First-principles data

1. Mg3PtAl3Ge2 (P-62m), (10-10) surface, 11.7 Å film: v2-sregTM work function Φ 3.91 eV
2. Pb3Cd2S5 (C2/m): HSE06 calculated widest DOS gap near the Fermi level E_F 1.403 eV, calculated gap between the highest occupied and lowest unoccupied levels 1.403 eV
3. TaW(3 1 1) slab (Fd3̄m), d_slab = 7.7 Å: r2SCAN+rVV10 γ_surf 3.91 J/m2
4. FeSn₂ (I4/mcm), substitutional Ir impurity at the Fe site, 1-in-8 replacement: r²SCAN (remark: not the ground state) substitutional energy -0.99 eV
5. Ni₄Au₃(1 0 0) slab (I4/mmm), d_slab = 5.5 Å: PBEsol work function Φ 4.97 eV
6. Cs2MgCrH6 (P-3m1): PBEsol+DMFT largest persistent d-electron local moment in the paramagnet 2.234 Bohr magnetons, highest instantaneous on-site magnetic moment of the d electrons 2.516 Bohr magnetons
7. Mn₂CoZn(1 1 0) slab (P4mm), d_slab = 4.0 Å: HSE06 calculated band gap 0.00 eV
8. HfTi3VN5 (Cm), neutral Ti vacancy (site 3 of 3), 30-atom cell: r²SCAN average nearest-neighbor outward relaxation at the defect site 0.083 Å, largest atomic shift in the host crystal 0.202 Å
9. CdBe₂HgTe₄ (I4̄2m): PET-MAD-S 1.6 (machine-learned potential) G_Hill 23.82 GPa, E_Hill 61.27 GPa, C11 66.94 GPa, C12 36.12 GPa, C13 37.68 GPa, C33 73.75 GPa
10. Hf₅Ti₂C₇ (P1̄), substitutional O impurity at the C site (site 2 of 4), 1-in-14 replacement: MACE-MPA-0 (machine-learned potential) substitutional energy -4.04 eV
11. Nb4ZnC2P (P-6m2), Au substituting for Zn, 1 in 4: r²SCAN electronic density of states near the Fermi level (within about 0.4 eV) 0.313 states/eV per atom
12. MnNiCu₂(1 0 0) slab (I4/mmm), d_slab = 3.5 Å: LDA magnetization M 1.16 μ_B/atom